[DFT-PBEsol] Ga4Sb3Bi (Cm): formation energy = -0.06 eV atom⁻¹
[DFT (LDA)] Cr₃TiO₆ (No. 146) (remark: doubtful: it includes the strain energy of another functional's geometry): formation energy = -2.48 eV atom⁻¹
[DFT-PBEsol] lanthanum dititanate pyrochlore: formation energy = -3.41 eV atom⁻¹
[DFT-PBE] ZrSiC₂ (No. 156): formation energy = -0.04 eV atom⁻¹
[DFT-PBE] MoSiO4 (Cmmm): formation energy = -2.19 eV atom⁻¹
[WC] SnCaLi (No. 187): formation energy = -0.64 eV atom⁻¹
[DFT-PBEsol] Pb₂KTlI₆ (No. 123): formation energy = -0.83 eV atom⁻¹
[SevenNet-l3i5 (machine-learned potential)] TiAl (P-6m2): formation energy = -0.29 eV atom⁻¹ [experimental value: TiAl (γ, P4/mmm): formation enthalpy -75.32 kJ/mol (300 K)]
[DFT-PBE] HfRb₄Se₄ (No. 215) (remark: doubtful: it includes the strain energy of another functional's geometry): formation energy = -1.22 eV atom⁻¹
[DFT-PBE] Si₂CGe (No. 156): formation energy = 0.34 eV atom⁻¹
[DFT-r2SCAN] CuIr (No. 65): formation energy = 0.19 eV atom⁻¹
[SevenNet-0 (machine-learned potential)] Na2Li2Ta3NbO12 (R3): formation energy = -2.64 eV atom⁻¹
[MACE-MPA-0 (machine-learned potential)] Sn₂Ga₂Ni₃ (No. 8): formation energy = -0.25 eV atom⁻¹
[DFT-PBEsol] SnPbTl₂IBr₅ (No. 47): formation energy = -0.79 eV atom⁻¹
[PBE+U] LiSbMn₂O₆ (No. 99): formation energy = -1.72 eV atom⁻¹
[SevenNet-l3i5 (machine-learned potential)] Mo4CP2 (P-62m): formation energy = -0.40 eV atom⁻¹
[revPBE] Cd₃SiS (No. 156): formation energy = 0.09 eV atom⁻¹
[DFT-r2SCAN] AlScSb₂ (No. 123): formation energy = -0.46 eV atom⁻¹
[PBE+U] Zr₂MnLiF₁₁ (No. 12): formation energy = -3.79 eV atom⁻¹
[DFT-PBE] NbTaLi₂O₆ (No. 146) (remark: doubtful: it includes the strain energy of another functional's geometry): formation energy = -2.67 eV atom⁻¹
[DFT-PBE] Ti2Co12P7 (P-6): formation energy = -0.73 eV atom⁻¹
[DFT-PBEsol] In₅Cu₃ (No. 6): formation energy = 0.08 eV atom⁻¹
[DFT-PBEsol] Hg₄SSeTe₂ (No. 25) (remark: doubtful: it includes the strain energy of another functional's geometry): formation energy = -0.08 eV atom⁻¹
[DFT-PBEsol] TiPt2S3Se3 (P3m1) (remark: doubtful: it includes the strain energy of another functional's geometry): formation energy = -0.64 eV atom⁻¹
[PET-OMat-S (machine-learned potential)] MnP-type nickel monosilicide: formation energy = -0.48 eV atom⁻¹ [experimental value: formation enthalpy -83.9 kJ/mol (298 K)]
[DFT-PBE] Ni₂Co₅Fe₇ (No. 65): formation energy = -0.02 eV atom⁻¹
[PET-OMat-S (machine-learned potential)] FeTi₂Hf (No. 123): formation energy = -0.13 eV atom⁻¹
[DFT-PBEsol] TiZrBa₂Se₆ (No. 164): formation energy = -1.58 eV atom⁻¹
[MACE-MPA-0 (machine-learned potential)] CrWRuN₃ (No. 156): formation energy = -0.08 eV atom⁻¹
[DFT (LDA)] In₃CoNi₂ (No. 65): formation energy = -0.17 eV atom⁻¹
[SevenNet-0 (machine-learned potential)] CrFeZnTl (P4mm) (remark: not the ground state): formation energy = 0.40 eV atom⁻¹
[DFT-r2SCAN] VTi₂WSe₈ (No. 35): formation energy = -0.80 eV atom⁻¹